SnIrRuTi [I-4m2, No. 119], Al at the Sn position (Al_Sn), 1 in 8 by PBEsol → electronic DOS in a window of about ±0.4 eV centered on the Fermi energy 0.379 states/eV per atom